First-principles data

| Compound | Symmetry | Functional | Remark | K/G | P-wave velocity V_P [km s⁻¹] | Transverse speed of sound [km s⁻¹] | Average sound speed v_avg [km s⁻¹] | Debye temperature [K] | Minimum lattice thermal conductivity [W m-1 K-1] |
|---|---|---|---|---|---|---|---|---|---|
| Sc3Zn11 | Immm, no. 71 | DFT-r2SCAN | metallic, and in good metals electrons carry most of the heat | 2.47 | 4.74 | 2.43 | 2.72 | 321 | 0.84 |
| Mg4Ga5Al2 | P2/m, no. 10 | DFT-r2SCAN | metallic, and in good metals electrons carry most of the heat | 2.82 | 4.60 | 2.26 | 2.53 | 286 | 0.73 |
| MgPd2Al5 | Immm | DFT-r2SCAN | metallic, and in good metals electrons carry most of the heat | 4.53 | 5.11 | 2.11 | 2.39 | 276 | 0.78 |
| Ti2CrIr2AuAl2 | P-4m2, no. 115 | DFT-r2SCAN | metallic, and in good metals electrons carry most of the heat | 2.54 | 5.09 | 2.59 | 2.90 | 354 | 0.96 |
| Nb5Mo4 | I4/mmm, no. 139 | DFT-r2SCAN | metallic, and in good metals electrons carry most of the heat | 2.71 | 5.90 | 2.93 | 3.29 | 382 | 1.0 |
| Y2AgAl8 | P4/mmm, no. 123 | DFT-r2SCAN | metallic, and in good metals electrons carry most of the heat | 1.52 | 6.14 | 3.63 | 4.02 | 449 | 1.0 |
| Pd2SnTe3 | P-3m1, no. 164 | r2SCAN+rVV10 | metallic, and in good metals electrons carry most of the heat | 2.54 | 3.39 | 1.73 | 1.93 | 199 | 0.45 |
| Ca3SbO6 | R-3, no. 148 | DFT-r2SCAN | metallic, and in good metals electrons carry most of the heat | 2.74 | 6.37 | 3.15 | 3.54 | 433 | 1.2 |
| MgAlTiS4 | Imma | DFT-r2SCAN | - | 3.31 | 6.52 | 3.02 | 3.41 | 377 | 0.96 |
| PrYbSe3 | Cmcm, no. 63 | r2SCAN+rVV10 | - | 2.41 | 3.83 | 1.98 | 2.21 | 221 | 0.49 |
| LaMg15 | P-6m2, no. 187 | DFT-r2SCAN | metallic, and in good metals electrons carry most of the heat | 3.00 | 4.94 | 2.37 | 2.67 | 275 | 0.65 |
| CaC8O4F4·4H2O | P21/m | r2SCAN+rVV10 | - | 2.67 | 4.92 | 2.46 | 2.76 | 392 | 1.2 |